Calculated properties

When gas-phase dissociative attachment (e + WOCl4(AsH3) → AsH3 + WOCl4⁻) is calculated with r2SCAN-D4//ωB97X-D3(BJ) (remark: not checked against measurements), the thermochemical threshold at 0 K is -3.09 eV. When the reaction MnCl(CO)4(g) + e⁻ → Mn(CO)4⁺(g) + Cl⁻(g) + e⁻ is calculated with PBE0-D3(BJ)//ωB97X-D3(BJ) (remark: not checked against measurements; a ground state's spin is unsure), the thermochemical threshold at 0 K is 7.25 eV. When the gas-phase ion-pair formation e⁻ + InFBr2 → InFBr⁺ + Br⁻ + e⁻ is calculated with ωB97M-V//ωB97X-D3(BJ) (remark: not checked against measurements), the thermochemical threshold at 0 K is 8.16 eV. When the gas-phase dissociative electron attachment e⁻ + SiMe2(OEt) → SiMe2 + OEt⁻ is calculated with ωB97M-V//ωB97X-D3(BJ) (remark: not checked against measurements), the thermochemical threshold at 0 K is 2.02 eV. We ran B2GP-PLYP-D3(BJ)//ωB97X-D3(BJ) on the gas-phase dissociative ionization e⁻ + Ga(C5Me5) → Ga⁺ + C5Me5 + 2 e⁻ (remark: not checked against measurements) and found that its thermochemical threshold at 0 K is 9.49 eV. When the gas-phase ion-pair formation e⁻ + α-terpinene → C10H15⁺ (SMILES C[C](C)C1=CC=C(C)CC1) + H⁻ + e⁻ (parent molecule: 1-isopropyl-4-methyl-1,3-cyclohexadiene) is calculated with CCSD(T)//ωB97X-D3(BJ) (remark: not checked against measurements), the thermochemical threshold at 0 K is 8.83 eV. When the gas-phase dissociative electron attachment e⁻ + TiCl3(NMe2) → TiCl2(NMe2)⁻ + Cl is calculated with ωB97M-V//ωB97X-D3(BJ) (remark: not checked against measurements), the thermochemical threshold at 0 K is 2.68 eV. When the gas-phase dissociative ionization e⁻ + Ti(OMe)3(SMe) → Ti(OMe)2(SMe) + OCH3⁺ (rearranged) + 2 e⁻ is calculated with PBE0-D3(BJ)//ωB97X-D3(BJ) (remark: not checked against measurements), the thermochemical threshold at 0 K is 11.27 eV. We ran ωB97M-V//ωB97X-D3(BJ) on the gas-phase dissociative electron attachment e⁻ + AlMe2(Me-amd) → AlMe2⁻ + Me-amd (Me-amd: N,N'-dimethylacetamidinato) (remark: not checked against measurements) and found that its thermochemical threshold at 0 K is 4.28 eV. We ran B2GP-PLYP-D3(BJ)//ωB97X-D3(BJ) on the gas-phase dissociative electron attachment e⁻ + InH(NMe3) → In(NMe3) + H⁻ (remark: not checked against measurements) and found that its thermochemical threshold at 0 K is 2.00 eV. We ran PBE0-D3(BJ)//ωB97X-D3(BJ) on the gas-phase dissociative ionization e⁻ + EtCOMe → CH3CHC(O)CH3⁺ (rearranged) + H + 2 e⁻ (parent molecule: 2-butanone) and found that its thermochemical threshold at 0 K is 10.66 eV. We ran PBE0-D3(BJ)//ωB97X-D3(BJ) on the gas-phase dissociative electron attachment e⁻ + CHFCl → CFCl + H⁻ (remark: not checked against measurements) and found that its thermochemical threshold at 0 K is 2.80 eV. When the gas-phase dissociative electron attachment e⁻ + Ga(allyl)3 → Ga(allyl)2⁻ + allyl is calculated with r2SCAN-D4//ωB97X-D3(BJ) (remark: not checked against measurements), the thermochemical threshold at 0 K is 0.54 eV. When the gas-phase dissociative electron attachment e⁻ + AsCl2(NCO) → AsCl2 + NCO⁻ is calculated with CCSD(T)//ωB97X-D3(BJ) (remark: not checked against measurements), the thermochemical threshold at 0 K is -0.29 eV. When the electron-induced breakup of a free Co(C2H4) molecule into atomic cobalt, the C2H4⁺ cation and 2 outgoing electrons is calculated with B2GP-PLYP-D3(BJ)//ωB97X-D3(BJ) (remark: not checked against measurements; a ground state's spin is unsure), the thermochemical threshold at 0 K is 10.40 eV. When the gas-phase dissociative electron attachment e⁻ + Nb(O)Me3 → Nb(O)Me2⁻ + CH3 is calculated with PBE0-D3(BJ)//ωB97X-D3(BJ) (remark: not checked against measurements; a ground state's spin is unsure), the thermochemical threshold at 0 K is 2.05 eV.